crystal & space group & method & remark & V/N [Å³ per atom] \\
\hline
Bi₂RhCa & P4/nmm, #129 & r²SCAN & - & 25.7 \\
BaSrTi2Sn4O12 & I4mm & MACE-MPA-0 (machine-learned potential) & doubtful: it relaxed to a cell whose proportions differ from the given one's by over 8% & 14.2 \\
V₆Ti₂C₄As₃P & Cm, #8 & GGA-PBEsol & - & 11.7 \\
Ga₂FeZr₆ & P-62m, #189 & GGA-PBEsol & - & 19.1 \\